compound & space group & theory & result \\
\hline
Ag$_{2}$CuSbTe$_{4}$ & I$\bar{4}$2m, tetragonal & r²SCAN+rVV10 & imaginary part of the interband dielectric function at 3 eV 7.5; imaginary part of the interband dielectric function at 5 eV 8.2 \\
Cu$_{5}$Al & P$\bar{6}$2m, hexagonal & DFT (r2SCAN) & imaginary part of the interband dielectric function at 3 eV 6.6; imaginary part of the interband dielectric function at 5 eV 6.5 \\
La$_{3}$Ag$_{4}$Au$_{4}$ & Immm, orthorhombic & DFT (r2SCAN) & imaginary part of the interband dielectric function at 3 eV 5.8; imaginary part of the interband dielectric function at 5 eV 6.9 \\
ZrFeAs & I4/mmm, tetragonal & DFT (r2SCAN) & imaginary part of the interband dielectric function at 0.5 eV 49; imaginary part of the interband dielectric function at 0.75 eV 32; imaginary part of the interband dielectric function at 1 eV 25; imaginary part of the interband dielectric function at 1.25 eV 24; imaginary part of the interband dielectric function at 1.5 eV 24; imaginary part of the interband dielectric function at 2 eV 22 \\
Ba2Ir2Ga & C2/c & DFT (r2SCAN) & imaginary part of the interband dielectric function at 3 eV 16; imaginary part of the interband dielectric function at 5 eV 5.8 \\
ScNi4As2 & P42/mnm & DFT (r2SCAN) & imaginary part of the interband dielectric function at 3 eV 11; imaginary part of the interband dielectric function at 5 eV 7.8 \\
BaCuAgSb$_{2}$ & I$\bar{4}$m2, tetragonal & r²SCAN+rVV10 & imaginary part of the interband dielectric function at 0.5 eV 12; imaginary part of the interband dielectric function at 0.75 eV 14; imaginary part of the interband dielectric function at 1 eV 14; imaginary part of the interband dielectric function at 1.25 eV 23; imaginary part of the interband dielectric function at 1.5 eV 19; imaginary part of the interband dielectric function at 2 eV 16 \\
LaMgAg & P$\bar{6}$m2, hexagonal & DFT (r2SCAN) & imaginary part of the interband dielectric function at 3 eV 9.1; imaginary part of the interband dielectric function at 5 eV 5.3 \\
BaRh$_{5}$As$_{3}$ & Cmcm, orthorhombic & DFT (r2SCAN) & imaginary part of the interband dielectric function at 0.5 eV 57; imaginary part of the interband dielectric function at 0.75 eV 42; imaginary part of the interband dielectric function at 1 eV 31; imaginary part of the interband dielectric function at 1.25 eV 27; imaginary part of the interband dielectric function at 1.5 eV 28; imaginary part of the interband dielectric function at 2 eV 23 \\
Li2AuSn2 & I41/amd & DFT (r2SCAN) & imaginary part of the interband dielectric function at 0.5 eV 79; imaginary part of the interband dielectric function at 0.75 eV 26; imaginary part of the interband dielectric function at 1 eV 19; imaginary part of the interband dielectric function at 1.25 eV 12; imaginary part of the interband dielectric function at 1.5 eV 9.1; imaginary part of the interband dielectric function at 2 eV 7.0 \\
Y$_{2}$MgPd$_{9}$ & P4/mmm, tetragonal & DFT (r2SCAN) & imaginary part of the interband dielectric function at 0.5 eV 41; imaginary part of the interband dielectric function at 0.75 eV 27; imaginary part of the interband dielectric function at 1 eV 19; imaginary part of the interband dielectric function at 1.25 eV 11; imaginary part of the interband dielectric function at 1.5 eV 13; imaginary part of the interband dielectric function at 2 eV 15 \\
AgSn$_{2}$Se$_{3}$S & R$\bar{3}$m, rhombohedral & r²SCAN+rVV10 & imaginary part of the interband dielectric function at 0.5 eV 1.0; imaginary part of the interband dielectric function at 0.75 eV 0.08; imaginary part of the interband dielectric function at 1 eV 0.00; imaginary part of the interband dielectric function at 1.25 eV 0.03; imaginary part of the interband dielectric function at 1.5 eV 1.9; imaginary part of the interband dielectric function at 2 eV 3.9 \\
YAlGe & I4/mmm, tetragonal & DFT (r2SCAN) & imaginary part of the interband dielectric function at 0.5 eV 28; imaginary part of the interband dielectric function at 0.75 eV 21; imaginary part of the interband dielectric function at 1 eV 20; imaginary part of the interband dielectric function at 1.25 eV 24; imaginary part of the interband dielectric function at 1.5 eV 29; imaginary part of the interband dielectric function at 2 eV 19 \\
HfNb2Be9 & R-3m & DFT (r2SCAN) & imaginary part of the interband dielectric function at 0.5 eV 81; imaginary part of the interband dielectric function at 0.75 eV 48; imaginary part of the interband dielectric function at 1 eV 40; imaginary part of the interband dielectric function at 1.25 eV 35; imaginary part of the interband dielectric function at 1.5 eV 29; imaginary part of the interband dielectric function at 2 eV 19 \\
Ca$_{8}$PdAu$_{2}$ & C2/m, monoclinic & DFT (r2SCAN) & imaginary part of the interband dielectric function at 0.5 eV 58; imaginary part of the interband dielectric function at 0.75 eV 38; imaginary part of the interband dielectric function at 1 eV 21; imaginary part of the interband dielectric function at 1.25 eV 16; imaginary part of the interband dielectric function at 1.5 eV 14; imaginary part of the interband dielectric function at 2 eV 8.6 \\
BaCuSb & P63/mmc & r²SCAN+rVV10 & imaginary part of the interband dielectric function at 3 eV 8.1; imaginary part of the interband dielectric function at 5 eV 8.2 \\
Rh$_{2}$Au$_{3}$Zn$_{4}$ & P$\bar{3}$m1, trigonal & DFT (r2SCAN) & imaginary part of the interband dielectric function at 3 eV 11; imaginary part of the interband dielectric function at 5 eV 7.6 \\
HfZrTiAg & P4mm, tetragonal & DFT (r2SCAN) & imaginary part of the interband dielectric function at 0.5 eV 62; imaginary part of the interband dielectric function at 0.75 eV 40; imaginary part of the interband dielectric function at 1 eV 32; imaginary part of the interband dielectric function at 1.25 eV 45; imaginary part of the interband dielectric function at 1.5 eV 47; imaginary part of the interband dielectric function at 2 eV 28 \\
Y$_{2}$PdSi$_{3}$ & Imm2, orthorhombic & DFT (r2SCAN) & imaginary part of the interband dielectric function at 3 eV 13; imaginary part of the interband dielectric function at 5 eV 9.0 \\
Sc$_{2}$RhGe$_{2}$ & C2/m, monoclinic & DFT (r2SCAN) & imaginary part of the interband dielectric function at 0.5 eV 46; imaginary part of the interband dielectric function at 0.75 eV 31; imaginary part of the interband dielectric function at 1 eV 22; imaginary part of the interband dielectric function at 1.25 eV 25; imaginary part of the interband dielectric function at 1.5 eV 22; imaginary part of the interband dielectric function at 2 eV 17 \\
LaRhBi & P$\bar{6}$2m, hexagonal & DFT (r2SCAN) & imaginary part of the interband dielectric function at 3 eV 20; imaginary part of the interband dielectric function at 5 eV 9.9 \\
CoIr3 & P4/mmm & DFT (r2SCAN) & imaginary part of the interband dielectric function at 3 eV 17; imaginary part of the interband dielectric function at 5 eV 6.6 \\
YPd2Ga & P63/mmc & DFT (r2SCAN) & imaginary part of the interband dielectric function at 3 eV 8.6; imaginary part of the interband dielectric function at 5 eV 7.2 \\
Au$_{2}$SbSe & R$\bar{3}$m, rhombohedral & DFT (r2SCAN) & imaginary part of the interband dielectric function at 0.5 eV 75; imaginary part of the interband dielectric function at 0.75 eV 56; imaginary part of the interband dielectric function at 1 eV 58; imaginary part of the interband dielectric function at 1.25 eV 36; imaginary part of the interband dielectric function at 1.5 eV 24; imaginary part of the interband dielectric function at 2 eV 20 \\